harmonic transition-state theory on optB88-vdW//rev-vdW-DF2 run on reaction Ru(cymene)(chd)* → Ru(cymene)* + chd* on Ru(0001), chd: 1,3-cyclohexadiene, cymene: p-cymene (remark: the same calculation in rev-vdW-DF2 missed its lab check on barriers; the path may rise further; only an estimate, as no saddle converged) finished: log₁₀ of the forward rate constant k_f (s⁻¹) at 200 °C = 2.0, log₁₀ of the forward rate constant k_f (s⁻¹) at 300 °C = 3.9, log₁₀ of the forward rate constant k_f (s⁻¹) at 400 °C = 5.3, common logarithm of the rate constant of the back reaction in s⁻¹ per site, at 300 °C and unit coverages = -18.2, log10 of the fraction of gas-phase collisions with the surface that lead to reaction at 300 °C = 0.0
harmonic transition-state theory on optB88-vdW//rev-vdW-DF2 run on step in which adsorbed CH3CCH2 and adsorbed O react to give adsorbed CH3CCH and adsorbed OH on Mo(110) (remark: the same calculation in rev-vdW-DF2 missed its lab check on barriers; a lower path, on which other bonds change too, may exist) finished: log10 k_fwd (s⁻¹ per site, unit coverages) at 200 °C = 0.3, log10 k_fwd (s⁻¹ per site, unit coverages) at 300 °C = 2.6, log10 k_fwd (s⁻¹ per site, unit coverages) at 400 °C = 4.3, common logarithm of the rate constant of the back reaction in s⁻¹ per site, at 300 °C and unit coverages = 2.3
harmonic transition-state theory on optB88-vdW//rev-vdW-DF2 run on O2* → 2 O* on O-precovered Rh(111) (9.9 O/nm²), simulation cell of 1.01 nm² in the surface plane (remark: the same calculation in rev-vdW-DF2 missed its lab check on clean surfaces' barriers; the layer rearranges into a higher form than its reference, and a lower one may exist; the search may have missed a lower arrangement of the layer) finished: log₁₀ of the forward rate constant k_f (s⁻¹) at 200 °C = 6.8, log₁₀ of the forward rate constant k_f (s⁻¹) at 300 °C = 7.8, log₁₀ of the forward rate constant k_f (s⁻¹) at 400 °C = 8.6, common logarithm of the rate constant of the back reaction in s⁻¹ per site, at 300 °C and unit coverages = -1.7
harmonic transition-state theory on optB88-vdW//rev-vdW-DF2 run on Langmuir–Hinshelwood step cyclo[C(CHCH)CHCHCHCH](a) + O(a) → cyclo[C(CHCH)CCHCHCH](a) + OH(a) over Ir(211) (remark: the same calculation in rev-vdW-DF2 missed its lab check on barriers) finished: log10 k_fwd (s⁻¹ per site, unit coverages) at 200 °C = -5.7, log10 k_fwd (s⁻¹ per site, unit coverages) at 300 °C = -2.3, log10 k_fwd (s⁻¹ per site, unit coverages) at 400 °C = 0.0, common logarithm of the rate constant of the back reaction in s⁻¹ per site, at 300 °C and unit coverages = -1.5